Simulation summary

wurtzite gallium mononitride in P6$_3$mc, hexagonal, Si–Li complex (Si$_{\mathrm{Ga}}$–Li$_{\mathrm{Ga}}$), charge +1, spin 1, about C1 symmetry, nucleus: Ga with 4 N at 1.92 to 1.98 Å, 1.94 Å from the atom with the most spin
functional: DD-PBE0 on HSE06 geometries
remark: the isotropic part lacks core polarization
isotropic ⁶⁹Ga hyperfine coupling a: -50.2 MHz
axial ⁶⁹Ga hyperfine coupling b (A∥ = a + 2b): 0.70 MHz